Calculated properties

r2SCAN+rVV10 gives Hf$_{0.25}$Zr$_{0.75}$O$_{2}$ in the tetragonal P42/nmc structure with Ba replacing 6.25% of the cations, charge-balanced by vacancies on 3.12% of the O sites (fully relaxed, single Zr$_{23}$Hf$_{7}$Ba$_{2}$O$_{62}$ SQS) (remark: not checked against measurements; the tetragonal cell is distorted, and is tetragonal only on average) a mean optical permittivity of 4.94.

DFT-PBEsol predicts that aluminum and niobium co-doped tetragonal-phase HfO$_{2}$ (P42/nmc), at 6.25% and 6.25% of cation sites, respectively (lattice-matched to the polar phase's (001) plane under 0% biaxial strain, own minimum-energy orientation, cation disorder from a single Hf$_{28}$Al$_{2}$Nb$_{2}$O$_{64}$ SQS) (remark: not checked against measurements; the tetragonal cell is distorted, and is tetragonal only on average) has a mean optical permittivity of 5.08.

DFT-r2SCAN gives polar Pca2₁ HfO$_{2}$ containing Gd on 12.5% of cation sites together with compensating O-site vacancies on 3.12% of O sites (fully relaxed, single Hf$_{28}$Gd$_{4}$O$_{62}$ SQS) (remark: not checked against measurements) a mean optical permittivity of 4.59.

DFT (LDA) gives HfO$_{2}$, tetragonal, S.G. P42/nmc, 6.25% of cation sites occupied by Ce (lattice-matched to the polar phase's (111) plane under +2% biaxial strain, own minimum-energy orientation, cation disorder from a single Hf$_{30}$Ce$_{2}$O$_{64}$ SQS) (remark: not checked against measurements; the tetragonal cell is distorted, and is tetragonal only on average) a mean optical permittivity of 5.33.